Simulation summary

According to r2SCAN+rVV10, a surface O atom (bonded to 2 Ga, and to Ga of the adsorbate; 1.7 Å below the adsorbate-free surface's top heavy atom) beside the adsorbed product of the step O-H* + GaEt3 → O-GaEt2* + C2H6 on hydroxyl-terminated beta-Ga2O3 (010) surface carrying 5.8 OH/nm² at terminal sites and 5.8 OH/nm² at bridging sites (coverage = 0.73/nm2) (remark: the product may have lower forms) has a shortest bond length O-Ga of 1.86 Å, a longest bond length O-Ga of 1.91 Å and a bond length O-Ga (to the adsorbate) of 1.93 Å.